With rev-vdW-DF2, we obtain for atomic Cl on Cu(111) a d_min(Cl–Cu), adsorbate Cl to surface Cu of 2.38 Å.